Calculated properties

r2SCAN+rVV10 predicts that one H2S molecule on free-standing monolayer h-BN with a six-atom hole (one ring) whose 6 rim atoms each carry one H (at the transition state for passing through) has a Δr_H, mean in-plane displacement of the nearest H atoms away from the guest of 0.12 angstrom and a Δr_B, mean in-plane displacement of the nearest B atoms away from the guest of 0.06 angstrom.